| Crystal | Functional | Remark | ΔE_diss(0 K) [eV] |
|---|---|---|---|
| the gas-phase dissociation GeCpCl3⁻ → GeCl3 + Cp⁻ | ωB97M-V//ωB97X-D3(BJ) | not checked against measurements | 2.21 |